Formula, System, Functional, Remark, "Formation energy in charge state +1, referenced to the H-passivated site [eV]", "Formation energy in charge state 0, referenced to the H-passivated site [eV]", "Formation energy in charge state -1, referenced to the H-passivated site [eV]"
(111) silicon with a SiO2 overlayer, "Si dangling bond (backed by three Si, a centre of the Pb family) near the interface, 0.9 Å into the Si from interface 2, Fermi level at the VBM of Si, against H2 molecules", HISS, one site in one model; not checked against measurements, 1.06, 1.25, 2.52
Si3≡C• dangling bond near the SiO2/4H-SiC(1-100) interface, "1.4 Å into the 4H-SiC from interface 2, Fermi level at the VBM of 4H-SiC, against H2 molecules", HISS, one site in one model; not checked against measurements, 2.31, 2.18, 4.34